Simulation summary

When a substitutional As impurity at the Se site (As_{Se}) (site 6 of 6) in hafnium zirconium tin selenide HfZrSnSe6 (P3m1) (1 in 24) is calculated with vdW-DF-cx (remark: doubtful), the cell spin magnetic moment is 0.334 μ_B and the largest atomic spin magnetic moment is 0.035 μ_B. We ran PBE on a neutral Mg vacancy (V_{Mg}) in wurtzite magnesium telluride (P6_3mc) (36-atom cell) and found that its cell spin magnetic moment is 2 μ_B and its largest atomic spin magnetic moment is 0.201 μ_B. When a neutral Si vacancy (V_{Si}) in ordered Ge0.75Si0.25 (P-4m2) (32-atom cell) is calculated with AM05, the cell spin magnetic moment is 0.004 μ_B and the largest atomic spin magnetic moment is 0.000 μ_B. When a substitutional Sn impurity at the As site (Sn_{As}) in WZ aluminum arsenide (1 in 18) is calculated with SCAN (remark: doubtful: the moment doesn't fit the electron count, so bands are partly filled on this k-mesh), the cell spin magnetic moment is 0.501 μ_B and the largest atomic spin magnetic moment is 0.147 μ_B. When a substitutional Pb impurity at the Al site (Pb_{Al}) in lithium gallium aluminum oxide Li3GaAl2O6 (C2/m) (1 in 6) is calculated with LDA (remark: doubtful: the moment doesn't fit the electron count, so bands are partly filled on this k-mesh), the cell spin magnetic moment is 0.804 μ_B and the largest atomic spin magnetic moment is 0.199 μ_B. We ran LDA on a substitutional Cl impurity at the Se site (Cl_{Se}) (next to 3 Hf) in hafnium tin selenide HfSnSe4 (P-3m1) (1 in 16) (remark: doubtful) and found that its cell spin magnetic moment is 0.001 μ_B and its largest atomic spin magnetic moment is 0.000 μ_B. When a substitutional Cd impurity at the Fe site (Cd_{Fe}) in bismuth aluminum iron oxide Bi2AlFeO6 (R3) (1 in 4) is calculated with PBEsol (remark: not the ground state), the cell spin magnetic moment is 14 μ_B and the largest atomic spin magnetic moment is 3.687 μ_B. When a neutral Se vacancy (V_{Se}) (site 3 of 4) in manganese bismuth selenide MnBi2Se4 (P-1) (28-atom cell) is calculated with LDA+U (remark: not the ground state), the cell spin magnetic moment is 20 μ_B and the largest atomic spin magnetic moment is 4.453 μ_B.